## gas-phase reaction BBr3 + HCOOH → BBr2OCHO + HBr
transition-state theory with Eckart tunneling on PBE0-D3(BJ)//ωB97X-D3(BJ) results
remark: the same calculation in ωB97M-V missed its lab check on rates; overstated, as the saddle lies below the reactants
log10 of the rate constant in cm³ molecule⁻¹ s⁻¹ (100 °C, high-pressure limit): -12.4
log10 of the rate constant in cm³ molecule⁻¹ s⁻¹ (200 °C, high-pressure limit): -12.8
log10 of the rate constant in cm³ molecule⁻¹ s⁻¹ (300 °C, high-pressure limit): -13.1
log10 of the rate constant in cm³ molecule⁻¹ s⁻¹ (400 °C, high-pressure limit): -13.2

## gas-phase oxidative addition Ru(cymene) + H2O → RuH(cymene)(OH), cymene: p-cymene
transition-state theory with Eckart tunneling on PBE0-D3(BJ)//ωB97X-D3(BJ) (ωB97X-V for some structures) results
remark: the same calculation in ωB97M-V missed its lab check on rates; needs a change of spin, so may be far slower; may be far slower at low pressure
log10 of the rate constant in cm³ molecule⁻¹ s⁻¹ (100 °C, triplet path, high-pressure limit): -17.5
log10 of the rate constant in cm³ molecule⁻¹ s⁻¹ (200 °C, triplet path, high-pressure limit): -16.7
log10 of the rate constant in cm³ molecule⁻¹ s⁻¹ (300 °C, triplet path, high-pressure limit): -16.1
log10 of the rate constant in cm³ molecule⁻¹ s⁻¹ (400 °C, triplet path, high-pressure limit): -15.7

## gas-phase reaction HfCpCl3 + Si(OH)2(OSiH3)2 → Hf(OSi(OH)(OSiH3)2)Cl3 + CpH, second reactant: a molecular model of a geminal silanol; surface modeled: silica
transition-state theory with Eckart tunneling on PBE0-D3(BJ)//ωB97X-D3(BJ) results
remark: not checked against measurements; another of the model's groups binds in the highest saddle, which may lie too low; part of the path wasn't followed, so the barrier may be higher
log10 of the rate constant in cm³ molecule⁻¹ s⁻¹ (100 °C, high-pressure limit): -23.2
log10 of the rate constant in cm³ molecule⁻¹ s⁻¹ (200 °C, high-pressure limit): -22.1
log10 of the rate constant in cm³ molecule⁻¹ s⁻¹ (300 °C, high-pressure limit): -21.4
log10 of the rate constant in cm³ molecule⁻¹ s⁻¹ (400 °C, high-pressure limit): -20.8

## gas-phase abstraction Mo(PhEt)2 + H → Mo(cyclo[C(CH2CH2)CHCHCHCHCH])(PhEt) + H2, PhEt: ethylbenzene
transition-state theory with Eckart tunneling on PBE0-D3(BJ)//ωB97X-D3(BJ) results
remark: not checked against measurements
log10 of the rate constant in cm³ molecule⁻¹ s⁻¹ (100 °C, high-pressure limit): -15.0
log10 of the rate constant in cm³ molecule⁻¹ s⁻¹ (200 °C, high-pressure limit): -14.0
log10 of the rate constant in cm³ molecule⁻¹ s⁻¹ (300 °C, high-pressure limit): -13.4
log10 of the rate constant in cm³ molecule⁻¹ s⁻¹ (400 °C, high-pressure limit): -12.9

## gas-phase reaction Ir(acac) + NH3 → IrH(acac)(NH2), acac: acetylacetonate
transition-state theory with Eckart tunneling on PW6B95-D3(BJ)//ωB97X-D3(BJ) results
remark: the same calculation in ωB97M-V missed its lab check on rates; in ωB97M-V at 300 °C it's limited by collisions, so only an upper bound; overstated, as the saddle lies below the reactants; may be far slower at low pressure
log10 of the rate constant in cm³ molecule⁻¹ s⁻¹ (100 °C, high-pressure limit): -9.3
log10 of the rate constant in cm³ molecule⁻¹ s⁻¹ (200 °C, high-pressure limit): -9.2
log10 of the rate constant in cm³ molecule⁻¹ s⁻¹ (300 °C, high-pressure limit): -9.2
log10 of the rate constant in cm³ molecule⁻¹ s⁻¹ (400 °C, high-pressure limit): -9.2

## gas-phase reaction Rh(acac) + NH3 → RhH(acac)(NH2), acac: acetylacetonate
transition-state theory with Eckart tunneling on ωB97M-V//ωB97X-D3(BJ) results
remark: this method missed its lab check on rates; a ground state's spin is unsure; needs a change of spin, so may be far slower; may be far slower at low pressure
log10 of the rate constant in cm³ molecule⁻¹ s⁻¹ (100 °C, singlet path, high-pressure limit): -15.0
log10 of the rate constant in cm³ molecule⁻¹ s⁻¹ (200 °C, singlet path, high-pressure limit): -14.8
log10 of the rate constant in cm³ molecule⁻¹ s⁻¹ (300 °C, singlet path, high-pressure limit): -14.6
log10 of the rate constant in cm³ molecule⁻¹ s⁻¹ (400 °C, singlet path, high-pressure limit): -14.5

## insertion channel of the gas-phase SiCl2 + TiCl4 reaction leading to Ti(SiCl3)Cl3
transition-state theory with Eckart tunneling on r2SCAN-D4//ωB97X-D3(BJ) results
remark: the same calculation in ωB97M-V missed its lab check on rates; a lower saddle may exist; overstated, as the saddle lies below the reactants; may be far slower at low pressure
log10 of the rate constant in cm³ molecule⁻¹ s⁻¹ (100 °C, high-pressure limit): -13.0
log10 of the rate constant in cm³ molecule⁻¹ s⁻¹ (200 °C, high-pressure limit): -13.3
log10 of the rate constant in cm³ molecule⁻¹ s⁻¹ (300 °C, high-pressure limit): -13.4
log10 of the rate constant in cm³ molecule⁻¹ s⁻¹ (400 °C, high-pressure limit): -13.5

## gas-phase reaction MoOCl4 + cyclo[OSiH2OSiH2OSiH2OSiH2] → MoO(OSiH2OSiH2OSiH2OSiH2Cl)Cl3, second reactant: a molecular model of a siloxane ring of four Si; surface modeled: silica
transition-state theory with Eckart tunneling on PBE0-D3(BJ)//ωB97X-D3(BJ) results
remark: not checked against measurements
log10 of the rate constant in cm³ molecule⁻¹ s⁻¹ (100 °C, high-pressure limit): -24.9
log10 of the rate constant in cm³ molecule⁻¹ s⁻¹ (200 °C, high-pressure limit): -23.0
log10 of the rate constant in cm³ molecule⁻¹ s⁻¹ (300 °C, high-pressure limit): -21.7
log10 of the rate constant in cm³ molecule⁻¹ s⁻¹ (400 °C, high-pressure limit): -20.8

## gas-phase reaction WF6 + HI → WF5I + HF
transition-state theory with Eckart tunneling on r2SCAN-D4//ωB97X-D3(BJ) results
remark: the same calculation in ωB97M-V missed its lab check on rates; part of the path wasn't followed, so the barrier may be higher
log10 of the rate constant in cm³ molecule⁻¹ s⁻¹ (100 °C, high-pressure limit): -28.2
log10 of the rate constant in cm³ molecule⁻¹ s⁻¹ (200 °C, high-pressure limit): -24.9
log10 of the rate constant in cm³ molecule⁻¹ s⁻¹ (300 °C, high-pressure limit): -22.7
log10 of the rate constant in cm³ molecule⁻¹ s⁻¹ (400 °C, high-pressure limit): -21.2

## gas-phase reaction NbF5 + CH3OH → Nb(CH3O)F4 + HF
transition-state theory with Eckart tunneling on CCSD(T)//ωB97X-D3(BJ) results
remark: the same calculation in ωB97M-V missed its lab check on rates; its basis overbinds saddles with such heavy atoms, so the barrier is probably too low
log10 of the rate constant in cm³ molecule⁻¹ s⁻¹ (100 °C, high-pressure limit): -13.1
log10 of the rate constant in cm³ molecule⁻¹ s⁻¹ (200 °C, high-pressure limit): -13.3
log10 of the rate constant in cm³ molecule⁻¹ s⁻¹ (300 °C, high-pressure limit): -13.3
log10 of the rate constant in cm³ molecule⁻¹ s⁻¹ (400 °C, high-pressure limit): -13.3

## gas-phase ligand exchange between AlCl3 and SiH(CH3)3 to form AlHCl2 and SiCl(CH3)3
transition-state theory with Eckart tunneling on r2SCAN-D4//ωB97X-D3(BJ) results
remark: not checked against measurements
log10 of the rate constant in cm³ molecule⁻¹ s⁻¹ (100 °C, high-pressure limit): -19.4
log10 of the rate constant in cm³ molecule⁻¹ s⁻¹ (200 °C, high-pressure limit): -18.3
log10 of the rate constant in cm³ molecule⁻¹ s⁻¹ (300 °C, high-pressure limit): -17.6
log10 of the rate constant in cm³ molecule⁻¹ s⁻¹ (400 °C, high-pressure limit): -17.1

## the gas-phase reaction HfCl4 + cyclo[OSiH2OSiH2] → Hf(OSiH2OSiH2Cl)Cl3, second reactant: a molecular model of a siloxane ring of two Si; surface modeled: silica
transition-state theory with Eckart tunneling on PBE0-D3(BJ)//ωB97X-D3(BJ) results
remark: not checked against measurements; overstated, as the saddle lies below the reactants
log10 of the rate constant in cm³ molecule⁻¹ s⁻¹ (100 °C, high-pressure limit): -9.6
log10 of the rate constant in cm³ molecule⁻¹ s⁻¹ (200 °C, high-pressure limit): -9.6
log10 of the rate constant in cm³ molecule⁻¹ s⁻¹ (300 °C, high-pressure limit): -10.0
log10 of the rate constant in cm³ molecule⁻¹ s⁻¹ (400 °C, high-pressure limit): -10.5